Crystal, Case, Method, Remark, Result
Si–O bond-breaking reaction of H3PO4 with the gallium silicate cluster Si(OH)3-OGa(OH)2(H2O) in water, "3 additional explicit water molecules, 1 M etchant, associative mechanism", r2SCAN-D4/SMD//B3LYP-D4, "this method missed its lab check; the change with temperature is unreliable; the metal has fewer neighbors than in many solids, so may react far more easily than its film; the metal may hold too few waters; forms with a further bridge, which can be much lower, were left out", per-bond log10 TST rate (rate in s⁻¹) for 1 M etchant at T = 80 °C 4.5; per-bond log10 TST rate (rate in s⁻¹) for 1 M etchant at T = 160 °C 5.7
bromellite (beryllia), "F-for-O substitution, lowest formation energy configuration for each q", r2SCAN meta-GGA, not checked against measurements, "P_min (q = -1, EF at VBM), lowest principal value of the elastic dipole tensor Pij (P > 0 for expansion) 8.5 eV; median eigenvalue of Pij for q = -1 and EF = Ev (positive = lattice expansion) 9.2 eV; largest eigenvalue of the defect force-dipole tensor at charge -1, with the Fermi level at the valence band edge (positive when the defect expands the lattice) 20.2 eV"